Computed values

Formula & Space group & Case & Functional & Remark & Computed band gap [eV] & experiment \\
\hline
α-Bi$_2$SeO$_5$ & - & +4.5% equibiaxial strain in (010) & DFT-r2SCAN & - & 3.6 & - \\
Na₂ScAsSe₂S₂ & P2/m & - & DFT-r2SCAN & - & 1.5 & - \\
trigonal Y$_2$Ti$_6$N & P-3m1 & - & DFT-HSE06 & - & 0.0 & - \\
B4 MgSe & - & uniaxially strained by -1.5% along [11-20] & DFT-HSE06 & - & 3.7 & unstrained MgSe (zinc blende, F-43m): band gap = 4.05 eV (300 K) \\
triclinic Ti$_{10}$SeS$_7$ & P1 & constrained to the Pt$_{10}$SeS$_7$ lattice & HSEsol & - & 0.0 & - \\
Co8Pt & I4/mmm & on the lattice of Co8Ni & HSE12s & doubtful: it relaxed to a cell whose proportions differ from the given one's by over 8% & 0.0 & - \\
orthorhombic W$_5$NbTa$_2$ & Amm2 & - & HSE12s+SOC & - & 0.0 & - \\
orthorhombic In$_2$B$_2$NAs$_3$ & Amm2 & - & HSEsol & - & 0.0 & - \\